Computed values

crystal; symmetry; system; functional; remark; result
YIn2N3 (yttrium indium nitride); Cmc21, No. 36; -; r²SCAN; -; "theoretical density 6.09 g/cm^3; signed distance to the hull of all other phases (positive above) 89 meV per atom; cohesive energy per atom 4.51 eV/atom"
ZrTiCr2As2; Pmc21; -; r²SCAN; -; "modulus of rigidity (G) 82 GPa; tensile modulus 202 GPa"
CuV8O20 (copper vanadium oxide); Amm2, No. 38; -; r²SCAN; the magnetic order is undecided; "maximum magnetic moment on an individual atom 0.32 Bohr magnetons; spontaneous magnetization 0.03 T; energy by which FM order is favored over the best competing order 0.0 meV per magnetic atom"
Nb-Co-Pd compound NbCoPd4; P4/nmm, No. 129; -; r²SCAN; -; "theoretical density 10.89 g/cm^3; signed distance to the hull of all other phases (positive above) 76 meV per atom; cohesive energy per atom 4.84 eV/atom; total DOS at the Fermi energy 0.60 per eV per atom"
YCoSi2; R-3m; (10-14) surface, no spin; r²SCAN; -; surface formation energy 1.40 J/m2
Ca5CAs2; P21, No. 4; -; r²SCAN; -; average volume per atom 25.6 Å³ per atom
Hf2Al5Ge (hafnium aluminum germanide); P-4m2, No. 115; -; r²SCAN; -; magnetic moment per atom 0.00 μB/atom
CuVF4 (copper vanadium fluoride); P21, No. 4; -; r2SCAN+U; -; magnetic moment per atom 0.33 μB/atom
CaIn2TiO6 (calcium indium titanium oxide); Pnma, No. 62; -; r²SCAN; -; average volume per atom 12.3 Å³ per atom
Hf2GaSb3; P-4m2; -; a learned potential, quasi-harmonic to first order, on a structure that the potential relaxed and DFT didn't; -; "mean linear thermal expansivity at 300 K calculated with a machine-learned force field (MLFF) 10.9 10⁻⁶/K; mean α_L (ML potential, 300–1000 K) 11.2 10⁻⁶/K; average Grüneisen parameter at 300 K from a machine-learning potential 1.83; thermal pressure coefficient at 300 K from a machine-learning potential 3.35 MPa/K; axial thermal expansivity along a at T = 300 K using a machine-learned force field 12.7 10⁻⁶/K; α_b (300 K, MLIP) 12.7 10⁻⁶/K"
SrZnAl2S5 (strontium zinc aluminum sulfide); P21, No. 4; -; r²SCAN; -; formation enthalpy -1.45 eV/atom
Sr2DyOsO6 (strontium dysprosium osmium oxide); C2/m, No. 12; -; HSE; 4f levels left out; theoretical band gap 2.15 eV
RuO(PO4); C2/c; -; HSE; -; theoretical minimum direct band gap 1.98 eV
CrCoP; Pnma; double counting: fixed, kelvin: 600; PBEsol+DMFT at 600 K with a fixed double counting; -; magnetic-ion contribution to the states at the poorer edge of the DMFT gap (0 if there is no gap or a wide band sets it) 0.00 %
Ba9TiTa8O27 (barium titanium tantalum oxide); P4/mmm, No. 123; -; r²SCAN; -; "modulus of rigidity (G) 103 GPa; tensile modulus 260 GPa"
TaMoO (tantalum molybdenum oxide); C2, No. 5; -; r²SCAN; -; theoretical band gap 0.00 eV